Formula	Space group	Method	Result
Sc3ZrBi2	#115	r²SCAN	⟨q_Bader⟩(Sc) 1.28 e; ⟨q_Bader⟩(Zr) 0.00 e; ⟨q_Bader⟩(Bi) -1.92 e
TaFe2Ir	P4/mmm	r²SCAN	⟨q_Bader⟩(Ta) 1.28 e; ⟨q_Bader⟩(Fe) 0.07 e; ⟨q_Bader⟩(Ir) -1.42 e
ZrCu4Zn4	#139	r²SCAN	⟨q_Bader⟩(Zr) 1.51 e; ⟨q_Bader⟩(Cu) -0.38 e; ⟨q_Bader⟩(Zn) 0.01 e
YNb6Sn6	Immm	r²SCAN	⟨q_Bader⟩(Y) 1.61 e; ⟨q_Bader⟩(Nb) 0.48 e; ⟨q_Bader⟩(Sn) -0.75 e
Fr2Cd2S3	C2/m	r2SCAN+rVV10	⟨q_Bader⟩(Fr) 0.80 e; ⟨q_Bader⟩(Cd) 0.87 e; ⟨q_Bader⟩(S) -1.12 e
C10H15N3OS	P-1	r2SCAN+rVV10	⟨q_Bader⟩(C) 0.36 e; ⟨q_Bader⟩(H) 0.09 e; ⟨q_Bader⟩(O) -1.26 e; ⟨q_Bader⟩(N) -1.30 e; ⟨q_Bader⟩(S) 0.15 e
HgSn2Br4	Cc	r2SCAN+rVV10	⟨q_Bader⟩(Hg) 0.10 e; ⟨q_Bader⟩(Sn) 1.15 e; ⟨q_Bader⟩(Br) -0.60 e
AgSb	#63	r2SCAN+rVV10	⟨q_Bader⟩(Ag) -0.02 e; ⟨q_Bader⟩(Sb) 0.02 e
Rh5Ir4Cu	#123	r²SCAN	⟨q_Bader⟩(Rh) 0.05 e; ⟨q_Bader⟩(Ir) -0.10 e; ⟨q_Bader⟩(Cu) 0.16 e
SrZnP2	#62	r²SCAN	⟨q_Bader⟩(Sr) 1.43 e; ⟨q_Bader⟩(Zn) 0.58 e; ⟨q_Bader⟩(P) -1.01 e
Ti2RhPtGa2	#187	r²SCAN	⟨q_Bader⟩(Ti) 1.34 e; ⟨q_Bader⟩(Rh) -1.29 e; ⟨q_Bader⟩(Pt) -1.60 e; ⟨q_Bader⟩(Ga) 0.11 e
Ca2Cu4GaGe3	#115	r²SCAN	⟨q_Bader⟩(Ca) 1.40 e; ⟨q_Bader⟩(Cu) -0.32 e; ⟨q_Bader⟩(Ga) 0.02 e; ⟨q_Bader⟩(Ge) -0.52 e
NaBaScF6	#163	r²SCAN	⟨q_Bader⟩(Na) 0.90 e; ⟨q_Bader⟩(Ba) 1.77 e; ⟨q_Bader⟩(Sc) 2.24 e; ⟨q_Bader⟩(F) -0.82 e
Sr3Ir4Sn4	#217	r²SCAN	⟨q_Bader⟩(Sr) 1.39 e; ⟨q_Bader⟩(Ir) -1.18 e; ⟨q_Bader⟩(Sn) 0.14 e
HfIr4Zn2Sn	#123	r²SCAN	⟨q_Bader⟩(Hf) 1.87 e; ⟨q_Bader⟩(Ir) -1.00 e; ⟨q_Bader⟩(Zn) 0.56 e; ⟨q_Bader⟩(Sn) 0.99 e
ScCd2Sn	#123	r²SCAN	⟨q_Bader⟩(Sc) 1.42 e; ⟨q_Bader⟩(Cd) -0.29 e; ⟨q_Bader⟩(Sn) -0.83 e
HgCd2In2Br6	P2/m	r2SCAN+rVV10	⟨q_Bader⟩(Hg) -0.01 e; ⟨q_Bader⟩(Cd) 1.09 e; ⟨q_Bader⟩(In) 0.70 e; ⟨q_Bader⟩(Br) -0.59 e
LaCo5Ge3	Cmcm	r²SCAN	⟨q_Bader⟩(La) 1.59 e; ⟨q_Bader⟩(Co) -0.09 e; ⟨q_Bader⟩(Ge) -0.38 e
C18H14BrNO	P21	r2SCAN+rVV10	⟨q_Bader⟩(C) 0.07 e; ⟨q_Bader⟩(H) 0.09 e; ⟨q_Bader⟩(O) -1.21 e; ⟨q_Bader⟩(N) -1.34 e; ⟨q_Bader⟩(Br) -0.07 e
DL-alanine (C3H7NO2)	-	r2SCAN+rVV10	⟨q_Bader⟩(C) 0.68 e; ⟨q_Bader⟩(H) 0.25 e; ⟨q_Bader⟩(O) -1.28 e; ⟨q_Bader⟩(N) -1.19 e
BaSnV2O8	#147	r²SCAN	⟨q_Bader⟩(Ba) 1.69 e; ⟨q_Bader⟩(Sn) 2.68 e; ⟨q_Bader⟩(V) 2.27 e; ⟨q_Bader⟩(O) -1.11 e
La4IrSn	C2/c	r²SCAN	⟨q_Bader⟩(La) 1.02 e; ⟨q_Bader⟩(Ir) -2.34 e; ⟨q_Bader⟩(Sn) -1.76 e
Ni2PdF6	#136	r2SCAN+U	⟨q_Bader⟩(Ni) 1.51 e; ⟨q_Bader⟩(Pd) 1.34 e; ⟨q_Bader⟩(F) -0.73 e
C10H8Au2Br6N2	C2/c	r2SCAN+rVV10	⟨q_Bader⟩(N) -1.26 e; ⟨q_Bader⟩(H) 0.11 e; ⟨q_Bader⟩(Au) 0.62 e; ⟨q_Bader⟩(C) 0.22 e; ⟨q_Bader⟩(Br) -0.30 e
Na2Ca3US6	#12	r²SCAN	⟨q_Bader⟩(Na) 0.86 e; ⟨q_Bader⟩(Ca) 1.52 e; ⟨q_Bader⟩(U) 2.15 e; ⟨q_Bader⟩(S) -1.40 e
K3SnF7	#8	r²SCAN	⟨q_Bader⟩(K) 0.90 e; ⟨q_Bader⟩(Sn) 2.83 e; ⟨q_Bader⟩(F) -0.79 e
Sr2Ir3CuSb4	P-4m2	r²SCAN	⟨q_Bader⟩(Sr) 1.42 e; ⟨q_Bader⟩(Ir) -1.18 e; ⟨q_Bader⟩(Cu) -0.03 e; ⟨q_Bader⟩(Sb) 0.18 e
ordered YAgSe0.5S1.5	#8	r²SCAN	⟨q_Bader⟩(Ag) 0.33 e; ⟨q_Bader⟩(Y) 2.03 e; ⟨q_Bader⟩(Se) -1.11 e; ⟨q_Bader⟩(S) -1.21 e
La2CuZn3	Pmm2	r²SCAN	⟨q_Bader⟩(La) 1.35 e; ⟨q_Bader⟩(Cu) -0.77 e; ⟨q_Bader⟩(Zn) -0.64 e
MoNi12Al3	#123	r²SCAN	⟨q_Bader⟩(Mo) 0.79 e; ⟨q_Bader⟩(Ni) -0.57 e; ⟨q_Bader⟩(Al) 2.02 e
Y3Pd5Ga6	Pmmn	r²SCAN	⟨q_Bader⟩(Y) 1.74 e; ⟨q_Bader⟩(Pd) -1.08 e; ⟨q_Bader⟩(Ga) 0.03 e
orthorhombic perovskite SrPbO3	-	r²SCAN	⟨q_Bader⟩(Sr) 1.63 e; ⟨q_Bader⟩(Pb) 2.11 e; ⟨q_Bader⟩(O) -1.25 e